Calculated properties

DFT-r2SCAN predicts that MnBe₂Al₄ in Cmcm, no. 63 has a magnetic moment of 0.21 μ_B/atom.